| Formula | Symmetry | System | Functional | Remark | Result |
|---|---|---|---|---|---|
| Zn3SSeTe | Imm2 | - | DFT-PBEsol | - | calculated band gap 1.05 eV |
| CsHgGaF6 | P312 | - | DFT-PBEsol | - | volume 19.8 Å³ per atom |
| Ru2Ir2Co | R3m | - | DFT-PBEsol | - | density 16.28 g/cm³; mean distance to the nearest neighbour 2.599 Å; lattice constant a 2.664 Å; lattice constant c 32.14 Å; mean distance from the Ir site to its 12 nearest neighbours 2.672 Å |
| Pb5ZnSeTe5 | P3m1, trigonal | - | DFT-PBEsol | doubtful: the gap is so narrow that the bands may be inverted | mean electron effective mass 0.13 electron masses |
| Ge4SeTe3 | Cm, monoclinic | -3.6% biaxial strain in the (001) plane, other dimensions held | SCAN | - | calculated band gap 0.19 eV |
| Ag4Al3 | I4mm, tetragonal | - | DFT-PBEsol | - | volume 16.3 Å³ per atom |
| Sr2Ti2As2OF2 | I4/mmm | - | DFT-PBEsol | - | density of states within about 0.2 eV of the Fermi level 0.405 states/eV per atom |
| MnFeNi4Ga2 | P4/mmm, tetragonal | +2% uniaxial strain along [001] | DFT-HSE06 | doubtful: it relaxed to a cell whose proportions differ from the given one's by over 8% | net magnetic moment 1.20 μB per atom |
| Sn2Mo2Se3Te5 | Cm, monoclinic | at 8 GPa | rev-vdW-DF2 | - | volume 23.3 Å³ per atom |
| dhcp Al | P63/mmc, hexagonal | +2.25% biaxial strain in the (0001) plane, other dimensions held | DFT-PBEsol | - | lowest optical phonon at the zone centre (negative if imaginary) 79.89 cm⁻¹ |
| Sc2TeS | R-3m | - | PET-OMat-S (machine-learned potential) | - | shear modulus (Hill average) 42.61 GPa; Young's modulus (Hill average) 108.3 GPa; elastic constant C11 128.3 GPa; elastic constant C12 45.94 GPa; elastic constant C13 56.40 GPa; elastic constant C33 136.4 GPa |
| BaMg2LaFe | P4/mmm, tetragonal | - | DFT-r2SCAN | - | formation energy 0.20 eV per atom |